Simulation summary

1. SiO2 (P6222), +1% biaxial strain in the (11-20) plane: DFT (r2SCAN) a 5.087 Å, cell length c 5.600 Å, density 2.410 g/cm^3, mean distance to the closest neighbouring atom 1.612 Å, smallest first-neighbour distance of silicon 1.610 Å, longest center-to-vertex distance in the Si coordination polyhedron 1.614 Å [experiment: unstrained SiO2 (β-quartz (high temperature), P6222): a = 4.999, c = 5.457 Å (high-temperature phase); unstrained SiO2 (β-quartz, P6222): density = 2.533 g/cm³]
2. In2B3N3As2 (R3m): r2SCAN+rVV10 a 3.010 Å, cell length c 49.26 Å, density 5.850 g/cm^3, mean distance to the closest neighbouring atom 1.817 Å, smallest first-neighbour distance of boron 1.497 Å, longest center-to-vertex distance in the B coordination polyhedron 1.818 Å
3. ZrNCl, sheet, +1.5% uniaxial strain in its plane, at right angles to a shortest lattice vector, other dimensions held: DFT (LDA) electron affinity χ 5.08 eV
4. Ga4Al3As7 (R3m), R3m order with 29% unlike pairs: LAK (remark: doubtful: it includes the strain energy of another functional's geometry) E$_f$ -0.52 eV/atom
5. ScAl$_3$O$_6$ (scandium aluminum oxide) (#164), (0001) biaxial strain, ε = -3%: rigid-ion Morse (force field) energy relative to the unstrained structure 24.54 meV per atom, ⟨σ$_∥$⟩ (tension positive) -14.55 GPa
6. Ag-Cu-In compound Ag$_3$CuIn$_8$ (#21), under uniaxial strain of -1.6% in the [100] direction: PBE+D3(BJ) calculated E$_{gap}$ 0.00 eV
7. Ti-Mo-Co compound Ti$_2$MoCo (#10): DFT-PBEsol V/N 14.0 Å3/atom
8. Ca$_3$SnI$_8$ (calcium tin iodide) (#156), +1% biaxial strain parallel to (0001), zero out-of-plane strain: rev-vdW-DF2 electron band mass 0.41 m0